At the DD-PBE0 on HSE06 geometries level, substitutional Ga on the Si site paired with substitutional Sc on the Si site (Ga(Si)–Sc(Si)) in 4H-SiC (4H polytype, charge -1, spin 1/2, on the hexagonal site of Si and the quasi-cubic site of Si, about Cs symmetry, nucleus: Sc with 4 C at 2.10 to 2.17 Å, part of the defect, 2.12 Å from the atom with the most spin) (remark: not checked against measurements) shows a CQ(⁴⁵Sc) of 10.8 MHz.
At the DD-PBE0 on HSE06 geometries level, substitutional Sc on the Hf site paired with substitutional Zr on the Hf site (Sc(Hf)–Zr(Hf)) in monoclinic HfO₂ in No. 14 (charge 0, spin 1/2, about C1 symmetry, nucleus: Sc with 7 O at 2.06 to 2.33 Å, part of the defect, 2.19 Å from the atom with the most spin) (remark: not checked against measurements) shows a CQ(⁴⁵Sc) of -12.5 MHz.
At the PBEsol on HSE06 geometries level, substitutional Li on the Al site paired with substitutional Sc on the Al site (Li(Al)–Sc(Al)) in wurtzite AlN (charge -1, spin 1/2, about Cs symmetry, nucleus: Sc with 5 N at 2.03 to 2.78 Å, part of the defect, 2.05 Å from the atom with the most spin) (remark: not checked against measurements) shows a CQ(⁴⁵Sc) of -21.2 MHz.
According to PBEsol on HSE06 geometries, substitutional Sc on the Zr site paired with substitutional Sc on the Zr site (Sc(Zr)–Sc(Zr)) in monoclinic ZrO₂ in No. 14 (charge -1, spin 1/2, about C1 symmetry, nucleus: Sc with 7 O at 2.06 to 2.35 Å, part of the defect, 2.19 Å from the atom with the most spin) (remark: not checked against measurements; this charge is never the stable one) has a CQ(⁴⁵Sc) of -10.4 MHz.